Simulation summary

CHCH(O)CHCHC adsorbed on W(110) was studied in r2SCAN+rVV10//rev-vdW-DF2 (remark: the same calculation in rev-vdW-DF2 missed its lab check), where its formation energy taking CH4(g), H2O(g) and H2(g) as reference states equals 3.44 eV. Within RPBE//rev-vdW-DF2, RuCp adsorbed on Ru(0001) precovered with 3.9 CN per nm² (1.02 nm² surface supercell) (remark: the same calculation in rev-vdW-DF2 missed its lab check on clean surfaces) is found to have a formation energy with Ru(s), CH4(g) and H2(g) as reference states of 5.95 eV and an E_ads − E_ads(clean surface), positive if weaker of -0.21 eV. adsorbed SiH3SiH2 on tetragonal MoSi2(112) (Si termination, 7.3 O/nm² preadsorbed) (1.24 nm² surface supercell) was studied in optB88-vdW//rev-vdW-DF2 (remark: the same calculation in rev-vdW-DF2 missed its lab check on clean surfaces; the surface itself rearranges; the layer rearranges into a lower form than its reference; the layer has a lower arrangement that the search missed; may include a further rebuilding of the surface), where its ΔE_f [SiH4(g)/H2(g) reference] equals -0.74 eV and its E_ads − E_ads(clean surface), positive if weaker equals 0.20 eV. CF3C(O)CCO adsorbed on the Cu (111) facet was studied in rev-vdW-DF2 (remark: this method missed its lab check), where its ΔE_f [H2O(g)/CH4(g)/HF(g)/H2(g) reference] equals 7.85 eV.